compound; space group; theory; r2SCANh band gap [eV]; r²SCANh direct–fundamental gap difference [eV]
VCs2Cl5; P4/mmm; r2SCANh; 2.43; 0.07
RuCa2O3Br; Cmcm; r2SCANh; 1.75; 0.00